Relaxed structures from a DFT study of one Pb atom on free-standing monolayer 1H-MoS2 with a 21.8° tilt boundary of pentagons and heptagons, with Mo-Mo bonds

They can include metastable forms and reference structures, such as a clean host or a free molecule. Learned potentials proposed many of the starting structures, and made any amorphous part.

A slab (Mo40PbS80), relaxed in r2SCAN+rVV10:
121
Lattice="16.932 0 0 0 20.971 0 0 0 17" pbc="T T F"
S 4.819 9.436 6.245
S 13.257 9.448 6.212
S 4.819 11.535 6.245
S 13.256 11.523 6.212
S 12.123 1.429 6.345
S 5.448 6.451 6.346
S 2.389 7.421 6.3
S 10.831 7.421 6.298
S 1.887 10.485 6.315
S 10.349 10.485 6.305
S 10.831 13.55 6.298
S 2.388 13.55 6.3
S 5.448 14.52 6.346
S 12.122 19.541 6.345
S 3.586 1.428 6.402
S 0.543 2.313 6.396
S 9.002 2.265 6.374
S 6.075 3.287 6.413
S 14.554 3.341 6.393
S 2.996 4.411 6.387
S 11.449 4.413 6.377
S 8.431 5.458 6.353
S 16.912 5.483 6.356
S 13.913 6.508 6.354
S 7.864 8.702 6.373
S 16.341 8.694 6.353
S 7.864 12.268 6.373
S 16.341 12.276 6.353
S 13.913 14.463 6.354
S 8.43 15.512 6.353
S 16.912 15.488 6.356
S 2.995 16.56 6.387
S 11.449 16.558 6.377
S 14.554 17.629 6.393
S 6.075 17.683 6.413
S 0.542 18.658 6.396
S 9.002 18.705 6.373
S 3.586 19.543 6.402
S 6.537 0 6.466
S 15.103 0 6.486
Mo 12.732 3.114 7.936
Mo 1.167 4.13 7.942
Mo 9.617 4.092 7.924
Mo 6.659 5.08 7.919
Mo 15.125 5.126 7.914
Mo 3.616 6.13 7.913
Mo 12.069 6.141 7.902
Mo 0.597 7.229 7.894
Mo 9.048 7.207 7.895
Mo 6.073 8.19 7.889
Mo 14.576 8.263 7.885
Mo 2.998 9.072 7.883
Mo 11.45 9.075 7.883
Mo 0.102 10.485 7.878
Mo 8.606 10.485 7.882
Mo 2.998 11.899 7.883
Mo 11.45 11.895 7.883
Mo 14.576 12.707 7.885
Mo 6.072 12.781 7.889
Mo 0.597 13.742 7.895
Mo 9.048 13.763 7.895
Mo 3.616 14.84 7.913
Mo 12.069 14.83 7.902
Mo 15.125 15.845 7.914
Mo 6.659 15.891 7.919
Mo 1.167 16.841 7.942
Mo 9.617 16.879 7.924
Mo 12.732 17.857 7.936
Mo 4.645 0 8.009
Mo 13.163 0 7.968
Mo 1.868 1.205 8.017
Mo 10.413 1.165 7.954
Mo 7.235 1.82 7.956
Mo 15.709 1.9 7.957
Mo 4.251 3.103 7.966
Mo 4.251 17.868 7.966
Mo 15.709 19.071 7.957
Mo 7.235 19.151 7.956
Mo 1.868 19.766 8.017
Mo 10.412 19.805 7.954
S 13.91 6.534 9.445
S 7.863 8.716 9.401
S 16.337 8.713 9.414
S 1.883 10.485 9.442
S 7.863 12.255 9.401
S 16.337 12.258 9.414
S 13.91 14.437 9.445
S 6.589 0 9.478
S 15.125 0 9.457
S 9.011 2.298 9.516
S 6.104 3.329 9.477
S 14.536 3.381 9.477
S 11.448 4.445 9.463
S 2.995 4.468 9.489
S 8.436 5.489 9.469
S 16.899 5.536 9.471
S 5.453 6.481 9.465
S 10.831 7.441 9.485
S 2.382 7.451 9.489
S 4.813 9.438 9.525
S 10.349 10.485 9.457
S 4.813 11.532 9.525
S 2.382 13.519 9.49
S 10.831 13.53 9.485
S 5.453 14.49 9.465
S 16.898 15.435 9.471
S 8.436 15.481 9.469
S 2.994 16.503 9.489
S 11.448 16.526 9.463
S 6.104 17.642 9.477
S 14.536 17.589 9.477
S 9.011 18.672 9.516
S 3.645 1.482 9.606
S 12.117 1.453 9.562
S 0.484 2.425 9.559
S 13.254 9.449 9.553
S 13.254 11.521 9.553
S 0.484 18.546 9.559
S 3.645 19.489 9.606
S 12.117 19.518 9.562
Pb 1.316 0 10.788

A slab (Mo40PbS80), relaxed in r2SCAN+rVV10:
121
Lattice="16.932 0 0 0 20.971 0 0 0 17" pbc="T T F"
S 11.812 1.654 6.826
S 4.777 9.431 6.82
S 13.247 9.441 6.819
S 4.835 11.498 6.823
S 13.293 11.506 6.809
S 14.73 0.401 6.912
S 3.653 1.415 6.897
S 0.525 2.365 6.941
S 8.903 2.417 6.91
S 14.424 3.485 6.949
S 11.354 4.564 6.936
S 8.371 5.549 6.933
S 16.865 5.514 6.945
S 5.403 6.535 6.948
S 13.87 6.581 6.944
S 2.351 7.43 6.9
S 10.79 7.48 6.892
S 1.892 10.478 6.938
S 10.346 10.472 6.933
S 2.474 13.513 6.911
S 10.884 13.453 6.887
S 5.602 14.399 6.941
S 8.549 15.43 6.938
S 11.448 16.379 6.865
S 1.017 18.411 6.88
S 9.188 18.674 6.888
S 3.995 19.472 6.854
S 6.743 0.059 7.007
S 6.023 3.399 6.953
S 2.957 4.432 6.95
S 7.837 8.722 6.965
S 16.329 8.713 6.967
S 7.924 12.242 6.956
S 16.383 12.257 6.969
S 13.969 14.391 6.956
S 0.071 15.436 6.951
S 3.283 16.462 6.958
S 14.573 17.519 6.977
S 6.356 17.61 6.961
S 12.329 19.504 6.974
Mo 4.84 0.014 8.497
Mo 12.873 0.428 8.497
Mo 1.966 1.12 8.494
Mo 10.19 1.194 8.499
Mo 7.204 1.959 8.499
Mo 15.604 2.09 8.495
Mo 4.227 3.107 8.498
Mo 12.559 3.246 8.498
Mo 1.132 4.124 8.497
Mo 9.55 4.192 8.5
Mo 6.605 5.159 8.5
Mo 15.055 5.195 8.498
Mo 3.574 6.14 8.499
Mo 12.017 6.221 8.5
Mo 0.571 7.233 8.499
Mo 9.015 7.26 8.501
Mo 6.079 8.266 8.501
Mo 14.559 8.291 8.5
Mo 2.987 9.056 8.5
Mo 11.446 9.074 8.501
Mo 0.115 10.48 8.5
Mo 8.574 10.481 8.501
Mo 3.041 11.864 8.501
Mo 11.491 11.852 8.5
Mo 6.188 12.664 8.501
Mo 14.612 12.659 8.499
Mo 0.674 13.717 8.499
Mo 9.132 13.695 8.501
Mo 12.09 14.734 8.499
Mo 3.804 14.759 8.5
Mo 6.817 15.803 8.5
Mo 15.218 15.762 8.497
Mo 1.427 16.731 8.496
Mo 9.741 16.813 8.499
Mo 12.638 17.542 8.497
Mo 4.567 17.824 8.498
Mo 7.475 19.142 8.499
Mo 14.314 19.388 8.494
Mo 2.351 19.619 8.495
Mo 10.463 19.779 8.498
Pb 16.762 20.233 8.482
S 6.741 0.058 9.99
S 0.524 2.361 10.05
S 6.021 3.397 10.045
S 14.426 3.482 10.046
S 2.955 4.431 10.046
S 7.837 8.722 10.037
S 16.329 8.712 10.033
S 7.925 12.242 10.046
S 16.383 12.258 10.03
S 13.97 14.393 10.041
S 0.071 15.438 10.043
S 3.28 16.464 10.038
S 14.575 17.522 10.013
S 6.354 17.611 10.037
S 12.331 19.504 10.019
S 14.737 0.396 10.075
S 3.65 1.413 10.095
S 8.903 2.416 10.089
S 11.355 4.562 10.063
S 8.37 5.548 10.068
S 16.865 5.512 10.052
S 5.402 6.534 10.053
S 13.871 6.58 10.055
S 2.351 7.429 10.1
S 10.791 7.479 10.109
S 1.891 10.478 10.063
S 10.347 10.472 10.069
S 2.473 13.514 10.088
S 10.886 13.454 10.113
S 5.602 14.4 10.059
S 8.55 15.432 10.062
S 11.45 16.381 10.132
S 1.009 18.417 10.104
S 9.189 18.675 10.109
S 3.991 19.473 10.139
S 11.815 1.652 10.17
S 4.777 9.431 10.182
S 13.248 9.442 10.182
S 4.834 11.499 10.179
S 13.293 11.506 10.191
